Calculated properties

DFT (PBEsol) run on K₂RbSc₃Te₆ [Cm] (remark: doubtful) finished: average electronic part of the relative permittivity = 8.491, long-wavelength refractive index n∞ averaged over polarisation directions = 2.914
r2SCAN meta-GGA run on CsRbAlGaS₄ [C2] finished: average electronic part of the relative permittivity = 3.375, long-wavelength refractive index n∞ averaged over polarisation directions = 1.837
DFT (PBEsol) run on Mg₆TeS₅ [P31m] finished: average electronic part of the relative permittivity = 4.468, mean κ_lat (T = 300 K) = 7.385 W m-1 K-1, 300 K lattice thermal conductivity (LTC) transverse to the c axis = 7.022 W m-1 K-1, phonon thermal conductivity along the c-axis at 300 K = 8.111 W m-1 K-1, mean κ_lat of the monoisotopic crystal at T = 300 K = 7.626 W m-1 K-1, long-wavelength refractive index n∞ averaged over polarisation directions = 2.114
DFT (PBEsol) run on RbNaMg₂As₂ [P4mm] (remark: doubtful) finished: average electronic part of the relative permittivity = 7.868, mean κ_lat (T = 300 K) = 1.453 W m-1 K-1, 300 K lattice thermal conductivity (LTC) transverse to the c axis = 1.943 W m-1 K-1, phonon thermal conductivity along the c-axis at 300 K = 0.472 W m-1 K-1, mean κ_lat of the monoisotopic crystal at T = 300 K = 1.475 W m-1 K-1, long-wavelength refractive index n∞ averaged over polarisation directions = 2.805
HLE16 run on K₃AgAu₂Cl₆ [C2/m] finished: average electronic part of the relative permittivity = 1.970, long-wavelength refractive index n∞ averaged over polarisation directions = 1.403
DFT (PBEsol) run on SnPbCl4 [P-1] finished: average electronic part of the relative permittivity = 4.655, long-wavelength refractive index n∞ averaged over polarisation directions = 2.158
r2SCAN meta-GGA run on Sn₄Ge₂SeTe₅ [P3m1] (remark: doubtful) finished: average electronic part of the relative permittivity = 31.43, long-wavelength refractive index n∞ averaged over polarisation directions = 5.606
DFT (PBEsol) run on Cs₅CuAs₂ [R3̄m] (remark: doubtful) finished: average electronic part of the relative permittivity = 7.881, long-wavelength refractive index n∞ averaged over polarisation directions = 2.807
DFT (PBEsol) run on enargite-type Cu₃PS₄, (001)-plane biaxial strain: +1.6% (remark: doubtful) finished: average electronic part of the relative permittivity = 10.34, long-wavelength refractive index n∞ averaged over polarisation directions = 3.215
r2SCAN meta-GGA run on Rb2I2Br3Cl [R3m] finished: average electronic part of the relative permittivity = 3.453, long-wavelength refractive index n∞ averaged over polarisation directions = 1.858, birefringence (ne − no) = 0.583
r2SCAN meta-GGA run on In2SnTe2S3 [P1] (remark: doubtful) finished: average electronic part of the relative permittivity = 5.942, long-wavelength refractive index n∞ averaged over polarisation directions = 2.438
AK13 run on CsKAuP [P2₁/m] finished: average electronic part of the relative permittivity = 4.955, long-wavelength refractive index n∞ averaged over polarisation directions = 2.226
r2SCAN meta-GGA run on InBiS3 [Pnma] finished: average electronic part of the relative permittivity = 8.419, long-wavelength refractive index n∞ averaged over polarisation directions = 2.902
DFT-LDA run on Cs₂NaTlF₆ [Fm3̄m] finished: average electronic part of the relative permittivity = 2.508, long-wavelength refractive index n∞ averaged over polarisation directions = 1.584, birefringence (ne − no) = 0.000
DFT (PBEsol) run on Nb2S5 [Fdd2] (remark: doubtful) finished: average electronic part of the relative permittivity = 9.834, long-wavelength refractive index n∞ averaged over polarisation directions = 3.136
DFT (PBEsol) run on MgSnN2 [I-42d] (remark: doubtful) finished: average electronic part of the relative permittivity = 6.412, long-wavelength refractive index n∞ averaged over polarisation directions = 2.532